First-principles data

## Si, Al interstitial defect, net charge +1 e
HSE06 hybrid DFT results
remark: from a small supercell, whose images affect the defect strongly
on-site IFC of Al (isotropic): 8.1 eV/Å²

## Mg1 O1, Al interstitial defect, net charge +3 e
HSE06 hybrid DFT results
on-site IFC of Al (isotropic): 41.1 eV/Å²

## 4H-SiC [P63mc], Al on C's site, 4H polytype, hexagonal (h) C site, charge +1, 2 unpaired electrons
r2SCAN meta-GGA results
Al self-force constant along the softest principal axis: 15.0 eV/Å²
intermediate principal on-site spring constant k<sub>mid</sub> of aluminum: 15.0 eV/Å²
maximum principal value of the onsite force-constant tensor Φ<sub>ii</sub> of the aluminum atom: 23.3 eV/Å²

## monoclinic Ga<sub>2</sub>O<sub>3</sub>, Al at the Ga position, Ga(tet) site, q = 0
GGA-PBEsol results
Al self-force constant along the softest principal axis: 21.2 eV/Å²
intermediate principal on-site spring constant k<sub>mid</sub> of aluminum: 25.4 eV/Å²
maximum principal value of the onsite force-constant tensor Φ<sub>ii</sub> of the aluminum atom: 27.9 eV/Å²